TiGe2O6 (C222); revTPSS (remark: doubtful: the cell and its end members may not have kept one structure); enthalpy of mixing ΔH_mix from the P6222 end members TiO2 and GeO2 -20.23 meV/atom